Calculated properties

gas-phase oxidative addition Ru(cymene) + NH3 → RuH(cymene)(NH2), cymene: p-cymene; ωB97M-V//ωB97X-D3(BJ) (ωB97X-V for some structures); Eckart tunneling correction factor at 100 °C for the highest transition state on the triplet path: 2.3; Eckart tunneling correction factor at 200 °C for the highest transition state on the triplet path: 1.7; Eckart tunneling correction factor at 300 °C for the highest transition state on the triplet path: 1.4; Eckart tunneling correction factor at 400 °C for the highest transition state on the triplet path: 1.3
gas-phase reaction Mo(MeCp)(CO)(NO) + HOSiH2OSiH2OH → MoH(OSiH2OSiH2OH)(MeCp)(CO)(NO), second reactant: a molecular model of a pair of neighbouring silanols; surface modeled: silica; ωB97M-V//ωB97X-D3(BJ); Eckart tunnelling factor κ at 100 °C for the highest TS: 1; Eckart tunnelling factor κ at 200 °C for the highest TS: 1; Eckart tunnelling factor κ at 300 °C for the highest TS: 1; Eckart tunnelling factor κ at 400 °C for the highest TS: 1
gas-phase oxidative addition MoCp2 + H2O → MoHCp2(OH); ωB97M-V//ωB97X-D3(BJ); Eckart tunneling correction factor for the highest transition state on the singlet pathway at 100 °C: 3.8; Eckart tunneling correction factor for the highest transition state on the singlet pathway at 200 °C: 2.2; Eckart tunneling correction factor for the highest transition state on the singlet pathway at 300 °C: 1.7; Eckart tunneling correction factor for the highest transition state on the singlet pathway at 400 °C: 1.4
gas-phase reaction WF6 + SiH3NHSiH3 → W(N(SiH3)2)F5 + HF, second reactant: a molecular model of an imide bridge; surface modeled: silicon nitride; ωB97M-V//ωB97X-D3(BJ); Eckart tunnelling factor κ at 100 °C for the highest TS: 1; Eckart tunnelling factor κ at 200 °C for the highest TS: 1; Eckart tunnelling factor κ at 300 °C for the highest TS: 1; Eckart tunnelling factor κ at 400 °C for the highest TS: 1
ligand-exchange pathway from GeCl4 + BH3 to GeHCl3 + BH2Cl in the gas phase; ωB97M-V//ωB97X-D3(BJ); Eckart tunnelling factor κ at 100 °C for the highest TS: 1; Eckart tunnelling factor κ at 200 °C for the highest TS: 1; Eckart tunnelling factor κ at 300 °C for the highest TS: 1; Eckart tunnelling factor κ at 400 °C for the highest TS: 1
gas-phase reaction Hf(CH3O)(MeCp)2(CH3) + Si(OH)(NH2)3 → Hf(OSi(NH2)3)(CH3O)(MeCp)(CH3) + MeCpH, second reactant: a molecular model of a silanol on nitride; surface modeled: silicon nitride; MeCpH: 1-methylcyclopentadiene; ωB97M-V//ωB97X-D3(BJ); Eckart tunnelling factor κ at 100 °C for the highest TS: 2.7; Eckart tunnelling factor κ at 200 °C for the highest TS: 1.8; Eckart tunnelling factor κ at 300 °C for the highest TS: 1.5; Eckart tunnelling factor κ at 400 °C for the highest TS: 1.3
the gas-phase reaction HCl + cyclo[CH2SiH2CH2SiH2] → CH3SiH2CH2SiH2Cl, second reactant: a molecular model of a carbosilane ring of two Si; surface modeled: a low-k organosilicate; ωB97M-V//ωB97X-D3(BJ); Eckart tunnelling factor κ at 100 °C for the highest TS: 1.1; Eckart tunnelling factor κ at 200 °C for the highest TS: 1; Eckart tunnelling factor κ at 300 °C for the highest TS: 1; Eckart tunnelling factor κ at 400 °C for the highest TS: 1
gas-phase oxidative addition Pt(acac)2 + HCl → PtH(acac)2Cl, acac: acetylacetonate; ωB97M-V//ωB97X-D3(BJ); Eckart tunnelling factor κ at 100 °C for the highest TS: 1; Eckart tunnelling factor κ at 200 °C for the highest TS: 1; Eckart tunnelling factor κ at 300 °C for the highest TS: 1; Eckart tunnelling factor κ at 400 °C for the highest TS: 1
the gas-phase reaction MoH2Cp2 + Si(OH)(NH2)3 → MoH2(OSi(NH2)3)Cp + CpH, second reactant: a molecular model of a silanol on nitride; surface modeled: silicon nitride; ωB97M-V//ωB97X-D3(BJ); Eckart tunnelling factor κ at 100 °C for the highest TS: 3.5; Eckart tunnelling factor κ at 200 °C for the highest TS: 2.1; Eckart tunnelling factor κ at 300 °C for the highest TS: 1.6; Eckart tunnelling factor κ at 400 °C for the highest TS: 1.4
gas-phase reaction MoCl5 + HOSiH2OSiH2OH → Mo(OSiH2OSiH2OH)Cl4 + HCl, path: proton relay through the neighboring OH; second reactant: a molecular model of a pair of neighbouring silanols; surface modeled: silica; ωB97M-V//ωB97X-D3(BJ); Eckart tunnelling factor κ at 100 °C for the highest TS: 1; Eckart tunnelling factor κ at 200 °C for the highest TS: 1; Eckart tunnelling factor κ at 300 °C for the highest TS: 1; Eckart tunnelling factor κ at 400 °C for the highest TS: 1
the gas-phase reaction Si(OCH3)3(CH2CH2CH3) + cyclo[OSiH2OSiH2OSiH2OSiH2] → Si(OCH3)2(CH2CH2CH3)(OSiH2OSiH2OSiH2OSiH2OCH3), second reactant: a molecular model of a siloxane ring of four Si; surface modeled: silica; ωB97M-V//ωB97X-D3(BJ); Eckart tunnelling factor κ at 100 °C for the highest TS: 1; Eckart tunnelling factor κ at 200 °C for the highest TS: 1; Eckart tunnelling factor κ at 300 °C for the highest TS: 1; Eckart tunnelling factor κ at 400 °C for the highest TS: 1
gas-phase silylation reaction Ni(CH2CHCH2)2 + Si2H6 → Ni(CH2CHCH2)(SiH3) + SiH3CH2CHCH2; ωB97M-V//ωB97X-D3(BJ); Eckart tunnelling factor κ at 100 °C for the highest TS: 1; Eckart tunnelling factor κ at 200 °C for the highest TS: 1; Eckart tunnelling factor κ at 300 °C for the highest TS: 1; Eckart tunnelling factor κ at 400 °C for the highest TS: 1
gas-phase protolysis MoO2Cl2 + HN(CH3)2 → MoO2(N(CH3)2)Cl + HCl; ωB97M-V//ωB97X-D3(BJ); Eckart tunnelling factor κ at 100 °C for the highest TS: 1.2; Eckart tunnelling factor κ at 200 °C for the highest TS: 1.1; Eckart tunnelling factor κ at 300 °C for the highest TS: 1.1; Eckart tunnelling factor κ at 400 °C for the highest TS: 1.1
vapor-phase conversion of TaCl5 to Ta(N(CH3)2)Cl4 by ligand exchange with SiH3N(CH3)2 (byproduct SiH3Cl); ωB97M-V//ωB97X-D3(BJ); Eckart tunnelling factor κ at 100 °C for the highest TS: 1; Eckart tunnelling factor κ at 200 °C for the highest TS: 1; Eckart tunnelling factor κ at 300 °C for the highest TS: 1; Eckart tunnelling factor κ at 400 °C for the highest TS: 1
ligand-exchange pathway from SiBr4 + BH3 to SiHBr3 + BH2Br in the gas phase; ωB97M-V//ωB97X-D3(BJ); Eckart tunnelling factor κ at 100 °C for the highest TS: 1; Eckart tunnelling factor κ at 200 °C for the highest TS: 1; Eckart tunnelling factor κ at 300 °C for the highest TS: 1; Eckart tunnelling factor κ at 400 °C for the highest TS: 1
gas-phase ligand exchange Ru(C2H5)Cp(CO)2 + SiH2Cl2 → RuCpCl(CO)2 + SiH2ClCH2CH3; ωB97M-V//ωB97X-D3(BJ); Eckart tunnelling factor κ at 100 °C for the highest TS: 1; Eckart tunnelling factor κ at 200 °C for the highest TS: 1; Eckart tunnelling factor κ at 300 °C for the highest TS: 1; Eckart tunnelling factor κ at 400 °C for the highest TS: 1